Simulation summary

According to DFT (PBEsol), Cs3NbO8 [I-42m, No. 121] has an electron effective mass of 1.73 m_e.

According to DFT (r2SCAN), CuInO6Si2 [R3, No. 146] ((0001) in-plane biaxial strain of +1%, no out-of-plane cell relaxation) has an electron effective mass of 0.37 m_e.

At the hybrid DFT (HSE06) level, 6H-silicon carbide (shear strain of +0.75% between the [1-100] and [11-20] directions) (remark: doubtful) shows an electron effective mass of 0.53 m_e. Experiment gives unstrained SiC (6H, P63mc) an electron mass of 0.69 m_e.

At the hybrid DFT (HSE06) level, half-Heusler GePtTi (-1.2% (110) biaxial strain) (remark: doubtful: the result may have an error that comes from the set-up or the analysis) shows an electron effective mass of 0.81 m_e.